Computed values

r²SCAN+rVV10 run on Pt₂Sr₃Sb₄ [No. 12] finished: ε1 at 633 nm = 2.5, dielectric loss factor ε″ at 633 nm wavelength = 11
r²SCAN run on AlLaBaO₄ [No. 19] finished: average volume of barium atoms by Bader partitioning = 22.9 Å³, average volume of lanthanum atoms by Bader partitioning = 17.9 Å³, average volume of aluminum atoms by Bader partitioning = 3.5 Å³, average volume of oxygen atoms by Bader partitioning = 15.1 Å³
r²SCAN+U run on NpBa₂Cs₂O₆ [No. 12] finished: Np magnetic moment = 1.08 μB
HSE run on PtMgCl₆ [No. 12] finished: calculated smallest valence-to-conduction band separation at the same k-point = 2.54 eV, calculated band gap with SOC = 2.55 eV, calculated lowest direct energy gap with spin–orbit effects = 2.60 eV
r²SCAN shifted to the HSE06 gap run on CaCuCmO3Cl [P4/nmm] finished: calculated absorption onset relative to the band gap = 0.70 eV, direct-transition absorption onset at α = 10 × 10⁴ cm⁻¹ = 3.50 eV, direct optical absorption coefficient α at λ = 589 nm = 0.00 per μm, η_max of an ideal 0.5 μm thick solar cell (direct transitions only) = 3.0 %
r²SCAN run on InZrMg [No. 38] finished: Fermi-level density of states = 0.38 per eV per atom
r²SCAN run on Ir₆MnMo [No. 123] finished: ρλ product along the least favorable axis = 12.6 ×10⁻¹⁶ Ω m², current spin polarization = 10 %
r²SCAN run on PtZr₄ [No. 139] finished: perceptual lightness L* = 81, CIELAB a* = 3, CIELAB b* = 2, C*ab = 4